DFT results

- ZrTiNbN3 [Imm2], neutral Zr vacancy, 30-atom cell, from the pure elements: DFT (PBE) formation energy 2.3 eV
- ordered GaP0.25As0.75 [Amm2, #38], neutral Ga vacancy (next to 4 As), 32-atom cell, chemical potentials of the pure elements: DFT (PBEsol) formation energy 3.0 eV
- Hf3Zr4Sn [Pmm2, #25], neutral Hf antisite on the Zr site (next to 5 Hf, 1 Sn and 6 Zr), 32-atom cell, chemical potentials of the pure elements: DFT (PBE) formation energy 0.0 eV
- AuAg3 [P-6m2, #187], neutral Ag vacancy (next to 9 Ag and 3 Au), 36-atom host supercell, Ag-rich regime: DFT (PBEsol) formation energy 0.9 eV
- lanthanum niobate [I41/a, #88], neutral O vacancy, 24-atom cell, chemical potentials of the pure elements: SCAN (remark: doubtful: it includes the strain energy of another functional's geometry) formation energy 6.2 eV
- c-silicon, neutral Si interstitial, 32-atom cell, chemical potentials of the pure elements: DFT (PBEsol) formation energy 3.3 eV
- antimony triiodide [P-31m, #162], neutral interstitial Li, 24-atom host supercell, I-rich regime: DFT-LDA (remark: doubtful: it includes the strain energy of another functional's geometry) formation energy -1.2 eV
- LiScS2 [P3m1, #156], neutral Li vacancy (3-fold site), 36-atom cell, chemical potentials of the pure elements: SevenNet-l3i5+D3(BJ) (machine-learned potential) formation energy 3.5 eV
- Sn2SiGe3 [P3m1], neutral Ge vacancy (next to 1 Ge and 3 Sn), 24-atom cell, from the pure elements: DFT (PBE) (remark: doubtful: it includes the strain energy of another functional's geometry) formation energy 1.1 eV
- ordered Ta0.8Nb0.2N [P-6m2, #187], neutral interstitial H, 40-atom cell, chemical potentials of the pure elements: DFT (PBEsol) formation energy 1.0 eV
- alpha-cristobalite silica, neutral Si vacancy, 24-atom host supercell, O-rich regime: DFT (PBEsol) formation energy 7.4 eV
- TaNbCN [R3m, #160], neutral interstitial O, 28-atom cell, chemical potentials of the pure elements: SevenNet-0 (machine-learned potential) formation energy 0.2 eV